Simulation summary

When Li2B4O7 (space group I41cd) is calculated with PBE+D3, the isotropic shear modulus is 43.6 GPa, the E_iso is 95.0 GPa, the isotropic Poisson's ratio is 0.0884, the second-order elastic constant C11 is 126 GPa, the second-order elastic constant C12 is -4.3 GPa and the second-order elastic constant C13 is 22.3 GPa. In experiments on Li2B4O7 (I41cd), the C11 is 130.9 GPa (tetragonal), the C12 is 4.6 GPa (single crystal, 298 K) and the C13 is 30 GPa (single crystal).
We ran SCAN on Os4CeP12 (space group Im-3) and found that its isotropic shear modulus is 136 GPa, its E_iso is 331 GPa, its isotropic Poisson's ratio is 0.217, its second-order elastic constant C11 is 380 GPa, its second-order elastic constant C12 is 102 GPa and its second-order elastic constant C13 is 102 GPa.